formula & symmetry & case & method & remark & result \\
\hline
In3PSb2 & Imm2 & - & PBE0-1/3+SOC & - & calculated minimum direct band gap 1.288 eV \\
Zn3AgCu2 & P4/mmm & - & r²SCAN+SOC & - & volume per atom 13.5 Å^3/atom \\
IrRu2 & I4/mmm & - & MS0 & - & volume per atom 13.5 Å^3/atom \\
V2Mo & Fmmm & - & PET-OMat-S (machine-learned potential) & - & Voigt–Reuss–Hill shear modulus 48.03 GPa; Hill Young's modulus E_H 133.3 GPa; Poisson's ratio (Voigt–Reuss–Hill average) 0.388; longitudinal sound velocity v_l (polycrystalline) 5.840 km/s; S-wave velocity of the polycrystalline material 2.498 km/s; Θ_D (elastic) 346.9 K \\
K2Pd3Se4 & Fmmm & - & HISS & - & volume per atom 26.4 Å^3/atom \\
Sr3Ca3Pt3Ag2Au & C2 & - & PET-OMat-S (machine-learned potential) & without LO-TO splitting & highest Γ-point phonon frequency 178 cm-1 \\
TiV4W & F-43m & - & optB88-vdW & - & volume per atom 14.3 Å^3/atom \\
Fe3Ga2Al & P4/mmm & - & PBEsol+SOC & - & average DOS within approximately ±0.2 eV of the Fermi level 1.086 states/eV per atom; maximum local spin moment 0.893 μ_B; highest atom-resolved orbital moment m_L in absolute value 0.045 μ_B \\
W2TiC2Si & Amm2 & - & MACE-MPA-0 (machine-learned potential) & - & ΔE_f -0.04 eV/atom \\
HgZn4S5 & I-4 & -0.8% biaxial strain in the (001) plane & Stillinger-Weber (force field) & - & volume per atom 20.7 Å^3/atom \\
KGeAs & P63mc & - & DFT-PBEsol & - & calculated band gap 0.35 eV \\
NbTaC2 & P4mm & - & DFT-HSE06 & - & average DOS within approximately ±0.4 eV of the Fermi level 0.255 states/eV per atom \\